DFT results

DFT (PBEsol) run on CaGaAlSe2S2 in P2_1, #4, +0.8% biaxial strain in the (010) plane finished: energy relative to the unstrained cell = 1.040 meV/atom, mean in-plane stress, positive in tension = 0.856 GPa
sX-LDA run on PbCdSn2Se4 in Pmmm, #47, +3.38% shear strain between [100] and [010] finished: energy relative to the unstrained cell = 1.626 meV/atom, shear stress = 0.603 GPa
MACE-MPA-0 (machine-learned potential) run on MgAl2TiO6 in R3, #146, -1.2% uniaxial strain along [0001] finished: energy relative to the unstrained cell = 1.197 meV/atom, uniaxial stress, positive in tension = -3.322 GPa
r2SCAN+SOC run on KTlI2 in R3m, #160, +4.5% uniaxial strain along [11-20], other dimensions held finished: energy relative to the unstrained cell = 4.785 meV/atom, uniaxial stress, positive in tension = 0.744 GPa